Simulation summary

[HSE06-D3(BJ)//r2SCAN+rVV10] 2×1-reconstructed Ge(100) with each dimer atom terminated by one H, reaction Ge-H* + Si2Cl6 → Ge-Si(SiCl3)Cl2* + HCl (ligand exchange on a hydrogen-ended surface; SiCl3 = trichlorosilyl), cell cross-section 1.28 nm² parallel to the surface (remark: not checked against measurements): activation barrier (from the adsorbed state) = 1.69 eV, transition-state energy (relative to the separated reactants) = 0.95 eV, reverse barrier (from the adsorbed products) = 1.20 eV, overall barrier (largest rise from any state to a later one, desorption included) = 1.69 eV